{"compound": "orthorhombic Co3OF5", "space_group": "#38", "method": "r2SCAN+U", "V_zz(O) [×10²¹ V/m²]": -3.95, "asymmetry parameter of the electric field gradient at O": 0.45, "O NQCC (absolute value) [MHz]": 2.44, "highest-frequency O NQR line [MHz]": 0.707}